Relaxed structures from a DFT study of interstitial N at the C core of the Lomer edge dislocation in SiC (F-43m)

They can include metastable forms and reference structures, such as a clean host or a free molecule. Learned potentials proposed many of the starting structures, and made any amorphous part.

The defect in the dipole's cell (C280NSi280, net moment 1 μB), relaxed in r2SCAN:
561
Lattice="15.3561 -15.482 -1.5404 15.3562 15.482 1.5401 0 0 12.3218" pbc="T T T"
Si 15.319 -13.821 0.002
C 13.919 -12.656 0.002
C 16.973 -12.725 0.002
Si 15.749 -9.399 0.001
Si 18.831 -9.441 0.002
Si 12.737 -9.325 0
Si 9.731 -9.212 -0.001
C 20.436 -8.35 0.002
C 14.277 -8.268 0
C 17.315 -8.304 0.001
C 8.191 -8.198 -0.001
C 11.272 -8.211 0
Si 6.654 -5.164 -0.001
Si 9.728 -5.164 0
Si 12.734 -5.074 0
Si 15.729 -4.99 0
Si 18.821 -4.95 0.002
Si 21.994 -4.879 -0.008
Si 25.173 -4.928 0.025
C 8.19 -4.178 0
C 5.185 -4.06 0
C 11.197 -4.06 0
C 14.161 -3.906 0
C 17.21 -3.856 -0.002
C 20.342 -3.784 -0.003
C 23.63 -3.754 0.023
C 26.791 -3.811 0.007
Si 7.039 -1.04 0
Si 9.336 -1.04 0
Si 4.184 -0.677 0.001
Si 12.188 -0.676 0
Si 1.138 -0.583 0.001
Si 15.228 -0.576 0
Si 18.307 -0.495 0.005
Si 28.752 -0.517 0.003
Si 25.565 -0.382 0.001
Si 21.407 -0.27 0.056
C 15.072 -14.908 1.542
Si 14.076 -11.568 1.542
Si 17.126 -11.632 1.542
C 18.763 -10.559 1.542
C 15.666 -10.491 1.541
C 12.677 -10.381 1.54
Si 8.191 -7.186 1.539
Si 11.274 -7.19 1.54
Si 14.287 -7.199 1.541
Si 17.326 -7.192 1.542
Si 20.44 -7.199 1.542
Si 23.552 -7.211 1.545
C 6.645 -6.178 1.539
C 9.737 -6.179 1.54
C 12.778 -6.121 1.54
C 15.787 -6.083 1.541
C 18.868 -6.073 1.542
C 21.997 -6.03 1.54
Si 8.189 -3.176 1.54
Si 5.255 -3.018 1.54
Si 11.124 -3.018 1.54
Si 14.037 -2.821 1.54
Si 17.089 -2.755 1.539
Si 20.25 -2.661 1.537
Si 26.851 -2.677 1.542
Si 23.571 -2.541 1.526
C 6.774 -2.049 1.54
C 9.604 -2.049 1.54
C 3.935 -1.759 1.541
C 12.442 -1.758 1.54
C 15.457 -1.666 1.539
C 18.547 -1.603 1.535
C 28.541 -1.615 1.542
C 21.756 -1.472 1.517
C 25.333 -1.49 1.542
Si 6.238 1.436 1.541
Si 10.136 1.436 1.541
Si 3.053 1.598 1.542
Si 13.319 1.601 1.541
Si 16.402 1.672 1.542
Si 27.653 1.753 1.541
Si 22.247 2.091 1.54
Si 24.828 2.068 1.534
C 8.188 2.41 1.542
C 4.783 2.656 1.542
C 11.591 2.656 1.542
C 14.753 2.761 1.541
C 17.796 2.846 1.544
C 26.383 3.036 1.537
C 20.693 3.054 1.54
C 23.545 3.315 1.536
Si 6.625 5.946 1.543
Si 9.758 5.943 1.544
Si 12.908 6.035 1.543
Si 15.984 6.087 1.541
Si 18.995 6.164 1.539
Si 22.005 6.273 1.538
C 8.194 7.109 1.544
C 11.309 7.12 1.546
C 14.422 7.175 1.542
C 17.457 7.217 1.54
C 20.464 7.273 1.539
Si 19.005 10.407 1.54
Si 12.939 10.519 1.546
Si 16.015 10.489 1.541
C 14.538 11.617 1.542
C 17.579 11.574 1.54
Si 19.407 1.788 1.551
Si 15.317 -13.822 3.082
C 13.918 -12.656 3.082
C 16.972 -12.725 3.082
Si 15.749 -9.398 3.082
Si 18.83 -9.44 3.082
Si 12.738 -9.325 3.081
Si 9.731 -9.212 3.079
C 14.277 -8.268 3.081
C 17.315 -8.304 3.082
C 20.435 -8.348 3.083
C 8.192 -8.197 3.079
C 11.272 -8.211 3.08
Si 6.652 -5.164 3.08
Si 9.728 -5.164 3.08
Si 12.735 -5.074 3.08
Si 15.731 -4.989 3.081
Si 18.82 -4.945 3.082
Si 21.969 -4.874 3.081
Si 25.129 -4.883 3.085
C 8.19 -4.178 3.08
C 5.182 -4.06 3.08
C 11.197 -4.06 3.08
C 14.163 -3.906 3.08
C 17.213 -3.858 3.08
C 20.338 -3.786 3.08
C 26.756 -3.796 3.084
C 23.547 -3.688 3.08
Si 7.039 -1.04 3.081
Si 9.338 -1.04 3.081
Si 4.181 -0.678 3.081
Si 12.195 -0.677 3.08
Si 1.131 -0.584 3.082
Si 15.245 -0.58 3.08
Si 18.348 -0.51 3.079
Si 28.739 -0.519 3.083
Si 21.547 -0.364 3.076
Si 25.542 -0.371 3.083
C 5.9 0.377 3.081
C 10.476 0.377 3.081
C 2.803 0.515 3.082
C 13.572 0.517 3.08
C 16.657 0.581 3.079
C 19.75 0.682 3.074
C 27.33 0.667 3.082
C 22.722 1.067 3.077
C 24.361 1.06 3.079
Si 8.188 3.578 3.083
Si 4.91 3.762 3.082
Si 11.466 3.761 3.082
Si 14.605 3.853 3.082
Si 17.649 3.928 3.082
Si 20.608 4.105 3.079
Si 26.478 4.091 3.079
Si 23.546 4.282 3.078
C 6.598 4.785 3.083
C 9.779 4.782 3.083
C 12.971 4.92 3.083
C 16.062 4.998 3.081
C 19.052 5.111 3.079
C 22.017 5.267 3.078
C 25.076 5.264 3.079
Si 11.312 8.263 3.091
Si 14.415 8.285 3.083
Si 17.449 8.285 3.08
Si 20.463 8.294 3.079
C 9.769 9.421 3.099
C 12.878 9.398 3.086
C 15.951 9.397 3.081
C 18.959 9.362 3.08
Si 14.647 12.72 3.082
Si 17.698 12.659 3.081
C 16.276 13.811 3.081
C 15.071 -14.908 4.622
Si 14.075 -11.568 4.622
Si 17.126 -11.631 4.622
C 18.763 -10.558 4.622
C 15.666 -10.491 4.622
C 12.677 -10.381 4.622
Si 8.191 -7.186 4.62
Si 11.274 -7.19 4.62
Si 14.287 -7.198 4.621
Si 17.326 -7.191 4.622
Si 20.437 -7.198 4.623
Si 23.545 -7.204 4.624
C 6.644 -6.178 4.62
C 9.736 -6.179 4.62
C 12.778 -6.12 4.621
C 15.787 -6.082 4.621
C 18.867 -6.071 4.623
C 21.99 -6.029 4.625
Si 8.189 -3.176 4.62
Si 5.253 -3.018 4.62
Si 11.125 -3.018 4.62
Si 14.039 -2.821 4.621
Si 17.093 -2.755 4.621
Si 20.253 -2.663 4.623
Si 26.837 -2.67 4.625
Si 23.545 -2.537 4.628
C 6.773 -2.049 4.621
C 9.604 -2.049 4.621
C 3.933 -1.759 4.621
C 12.444 -1.758 4.621
C 15.461 -1.668 4.62
C 18.554 -1.606 4.62
C 28.533 -1.615 4.623
C 21.767 -1.477 4.617
C 25.321 -1.484 4.625
Si 6.237 1.436 4.622
Si 10.138 1.435 4.621
Si 3.051 1.598 4.622
Si 13.323 1.599 4.621
Si 16.412 1.667 4.619
Si 19.431 1.766 4.615
Si 27.651 1.753 4.623
Si 22.251 2.085 4.618
Si 24.831 2.078 4.621
C 8.187 2.409 4.622
C 4.782 2.656 4.622
C 11.593 2.655 4.622
C 14.759 2.759 4.62
C 17.808 2.837 4.616
C 26.386 3.04 4.621
C 20.699 3.051 4.615
C 23.544 3.317 4.618
Si 6.624 5.948 4.624
Si 9.755 5.944 4.624
Si 12.906 6.036 4.624
Si 15.981 6.09 4.619
Si 18.994 6.167 4.617
Si 22.006 6.274 4.618
C 8.19 7.111 4.625
C 11.306 7.121 4.628
C 14.419 7.177 4.622
C 17.456 7.219 4.619
C 20.464 7.274 4.618
Si 19.001 10.408 4.62
Si 12.918 10.529 4.623
Si 16.005 10.491 4.621
C 14.523 11.619 4.622
C 17.572 11.574 4.621
Si 15.318 -13.821 6.162
C 13.918 -12.656 6.162
C 16.973 -12.725 6.162
Si 15.749 -9.398 6.162
Si 18.831 -9.439 6.163
Si 12.737 -9.325 6.162
Si 9.73 -9.213 6.16
C 14.276 -8.268 6.162
C 17.315 -8.303 6.163
C 20.435 -8.348 6.164
C 8.19 -8.198 6.16
C 11.271 -8.212 6.161
Si 6.652 -5.164 6.16
Si 9.727 -5.164 6.16
Si 12.735 -5.074 6.161
Si 15.73 -4.988 6.161
Si 18.821 -4.943 6.163
Si 21.969 -4.87 6.169
Si 25.125 -4.879 6.167
C 8.19 -4.178 6.16
C 5.182 -4.061 6.16
C 11.197 -4.06 6.161
C 14.162 -3.906 6.161
C 17.212 -3.857 6.162
C 20.336 -3.784 6.167
C 26.755 -3.795 6.165
C 23.543 -3.683 6.177
Si 7.039 -1.04 6.161
Si 9.337 -1.04 6.161
Si 4.181 -0.678 6.161
Si 12.194 -0.677 6.161
Si 1.13 -0.584 6.162
Si 15.243 -0.579 6.16
Si 18.346 -0.506 6.158
Si 28.737 -0.519 6.163
Si 21.538 -0.36 6.158
Si 25.538 -0.37 6.167
C 5.9 0.377 6.162
C 10.475 0.377 6.161
C 2.803 0.515 6.162
C 13.57 0.517 6.161
C 16.655 0.583 6.16
C 19.745 0.688 6.152
C 27.329 0.667 6.164
C 22.718 1.07 6.159
C 24.357 1.061 6.161
Si 8.187 3.578 6.162
Si 4.909 3.763 6.162
Si 11.465 3.761 6.161
Si 14.603 3.853 6.159
Si 17.645 3.932 6.15
Si 20.606 4.108 6.152
Si 26.478 4.091 6.163
Si 23.546 4.284 6.158
C 6.597 4.785 6.163
C 9.777 4.782 6.163
C 12.971 4.918 6.161
C 16.059 5 6.155
C 19.05 5.113 6.155
C 22.016 5.269 6.157
C 25.076 5.265 6.159
Si 11.3 8.276 6.164
Si 14.409 8.288 6.161
Si 17.447 8.286 6.159
Si 20.462 8.294 6.159
C 9.745 9.447 6.166
C 12.868 9.405 6.163
C 15.947 9.399 6.161
C 18.957 9.362 6.16
Si 14.64 12.721 6.162
Si 17.695 12.659 6.161
C 16.271 13.81 6.162
C 15.077 -14.907 7.702
Si 14.075 -11.568 7.702
Si 17.126 -11.631 7.702
C 18.763 -10.559 7.703
C 15.666 -10.491 7.702
C 12.675 -10.382 7.702
Si 8.19 -7.187 7.7
Si 11.273 -7.19 7.701
Si 14.287 -7.199 7.701
Si 17.327 -7.19 7.703
Si 20.441 -7.197 7.705
Si 23.551 -7.209 7.703
C 6.644 -6.179 7.7
C 9.736 -6.179 7.7
C 12.778 -6.121 7.701
C 15.787 -6.083 7.701
C 18.87 -6.069 7.705
C 21.996 -6.027 7.709
Si 8.189 -3.176 7.701
Si 5.254 -3.018 7.701
Si 11.123 -3.018 7.701
Si 14.036 -2.821 7.701
Si 17.088 -2.753 7.701
Si 26.845 -2.675 7.707
Si 20.245 -2.65 7.707
Si 23.554 -2.524 7.738
C 6.773 -2.05 7.701
C 9.603 -2.049 7.701
C 3.934 -1.759 7.702
C 12.441 -1.757 7.701
C 15.455 -1.666 7.701
C 18.543 -1.599 7.703
C 28.538 -1.615 7.704
C 21.736 -1.457 7.709
C 25.326 -1.488 7.711
Si 6.237 1.436 7.702
Si 10.135 1.436 7.701
Si 3.052 1.598 7.702
Si 13.317 1.601 7.7
Si 16.399 1.675 7.695
Si 19.394 1.801 7.672
Si 27.65 1.752 7.705
Si 22.243 2.1 7.693
Si 24.824 2.071 7.707
C 8.186 2.409 7.702
C 4.783 2.656 7.702
C 11.589 2.656 7.701
C 14.75 2.762 7.699
C 17.786 2.856 7.685
C 26.382 3.037 7.704
C 20.688 3.062 7.689
C 23.544 3.321 7.699
Si 6.623 5.948 7.703
Si 9.754 5.944 7.702
Si 12.905 6.036 7.699
Si 15.982 6.088 7.697
Si 18.993 6.164 7.697
Si 22.004 6.272 7.698
C 8.189 7.111 7.703
C 11.305 7.121 7.699
C 14.419 7.176 7.699
C 17.455 7.218 7.699
C 20.463 7.273 7.699
Si 19.001 10.408 7.7
Si 12.917 10.53 7.703
Si 16.005 10.491 7.701
C 14.522 11.619 7.703
C 17.572 11.574 7.701
Si 15.319 -13.821 9.242
C 13.917 -12.656 9.243
C 16.973 -12.725 9.242
Si 15.749 -9.398 9.242
Si 18.831 -9.441 9.243
Si 12.737 -9.325 9.242
Si 9.73 -9.212 9.241
C 14.277 -8.268 9.242
C 17.315 -8.304 9.242
C 20.436 -8.35 9.244
C 8.19 -8.199 9.24
C 11.271 -8.211 9.241
Si 6.653 -5.165 9.24
Si 9.727 -5.164 9.241
Si 12.733 -5.074 9.241
Si 15.729 -4.989 9.241
Si 18.824 -4.943 9.245
Si 25.174 -4.929 9.227
C 8.19 -4.178 9.241
C 5.184 -4.061 9.241
C 11.196 -4.06 9.241
C 14.16 -3.906 9.241
C 17.209 -3.856 9.243
C 23.633 -3.762 9.231
C 26.789 -3.81 9.243
Si 7.039 -1.041 9.241
Si 9.335 -1.041 9.241
Si 4.183 -0.677 9.242
Si 12.187 -0.676 9.241
Si 1.136 -0.583 9.242
Si 15.227 -0.575 9.239
Si 18.308 -0.486 9.227
Si 28.748 -0.517 9.243
Si 21.401 -0.249 9.178
C 5.901 0.378 9.242
C 10.471 0.378 9.242
C 2.806 0.516 9.242
C 13.561 0.52 9.241
C 16.632 0.591 9.238
C 19.671 0.748 9.196
C 27.333 0.666 9.245
C 24.34 1.044 9.243
C 22.685 1.086 9.235
Si 8.187 3.578 9.242
Si 4.91 3.763 9.243
Si 11.464 3.762 9.241
Si 14.6 3.854 9.239
Si 17.643 3.931 9.234
Si 20.603 4.105 9.235
Si 26.475 4.09 9.243
Si 23.543 4.283 9.241
C 6.598 4.785 9.243
C 9.778 4.783 9.242
C 12.968 4.92 9.24
C 16.058 4.999 9.238
C 19.048 5.112 9.237
C 22.013 5.267 9.239
C 25.074 5.264 9.241
Si 11.312 8.264 9.236
Si 14.414 8.284 9.24
Si 17.449 8.284 9.239
Si 20.463 8.293 9.239
C 9.767 9.422 9.232
C 12.877 9.398 9.239
C 15.951 9.397 9.24
C 18.959 9.361 9.24
Si 14.646 12.721 9.243
Si 17.697 12.659 9.242
C 16.275 13.811 9.242
Si 21.994 -4.876 9.26
C 20.343 -3.77 9.257
Si 25.544 -0.384 9.252
N 22.72 -1.544 10.528
C 21.394 -1.26 10.75
C 15.078 -14.906 10.784
Si 14.075 -11.568 10.782
Si 17.126 -11.632 10.783
C 18.763 -10.559 10.783
C 15.666 -10.491 10.783
C 12.676 -10.382 10.781
Si 8.191 -7.186 10.78
Si 11.274 -7.19 10.781
Si 14.287 -7.199 10.782
Si 17.327 -7.192 10.782
Si 20.441 -7.202 10.784
C 6.645 -6.179 10.781
C 9.736 -6.179 10.781
C 12.778 -6.121 10.781
C 15.788 -6.083 10.782
C 18.87 -6.073 10.783
C 22.001 -6.039 10.786
Si 8.189 -3.176 10.781
Si 5.258 -3.019 10.781
Si 11.12 -3.018 10.781
Si 14.024 -2.821 10.781
Si 17.052 -2.75 10.78
Si 20.119 -2.652 10.798
Si 23.907 -2.691 10.795
Si 26.946 -2.686 10.787
C 6.775 -2.049 10.781
C 9.601 -2.049 10.781
C 3.941 -1.758 10.782
C 12.434 -1.757 10.781
C 15.435 -1.663 10.781
C 18.484 -1.583 10.779
C 28.588 -1.616 10.784
C 25.481 -1.524 10.793
Si 6.238 1.436 10.782
Si 10.133 1.436 10.782
Si 3.053 1.598 10.783
Si 13.314 1.602 10.781
Si 16.394 1.675 10.779
Si 19.398 1.794 10.767
Si 27.65 1.752 10.782
Si 22.239 2.091 10.775
Si 24.817 2.067 10.779
C 8.187 2.41 10.783
C 4.783 2.656 10.783
C 11.588 2.657 10.782
C 14.748 2.763 10.781
C 17.788 2.849 10.778
C 26.377 3.033 10.782
C 20.687 3.056 10.778
C 23.539 3.317 10.782
Si 6.625 5.947 10.784
Si 9.757 5.943 10.783
Si 12.907 6.036 10.781
Si 15.983 6.087 10.78
Si 18.994 6.163 10.779
Si 22.004 6.272 10.78
C 8.193 7.109 10.784
C 11.308 7.121 10.781
C 14.421 7.175 10.781
C 17.456 7.217 10.78
C 20.463 7.272 10.78
Si 19.004 10.407 10.781
Si 12.938 10.52 10.78
Si 16.014 10.488 10.781
C 14.537 11.617 10.783
C 17.578 11.574 10.782
C 5.901 0.378 12.323
C 10.472 0.378 12.322
C 2.806 0.516 12.323
C 13.563 0.52 12.322
C 16.636 0.59 12.321
C 19.69 0.722 12.333
C 27.338 0.667 12.324
C 24.346 1.035 12.315
C 22.693 1.066 12.315
Si 8.188 3.578 12.324
Si 4.91 3.762 12.323
Si 11.465 3.762 12.323
Si 14.602 3.854 12.322
Si 17.645 3.93 12.321
Si 20.604 4.104 12.32
Si 26.476 4.09 12.32
Si 23.544 4.283 12.319
C 6.599 4.785 12.324
C 9.779 4.783 12.324
C 12.97 4.92 12.323
C 16.06 4.998 12.322
C 19.05 5.111 12.32
C 22.014 5.267 12.32
C 25.075 5.264 12.321
Si 8.202 8.268 12.326
Si 11.316 8.263 12.325
Si 14.418 8.284 12.323
Si 17.451 8.284 12.321
Si 20.464 8.293 12.32
C 9.773 9.423 12.327
C 12.882 9.397 12.324
C 15.954 9.396 12.322
C 18.96 9.361 12.321
Si 14.678 12.719 12.323
Si 17.708 12.659 12.322
C 16.292 13.812 12.323
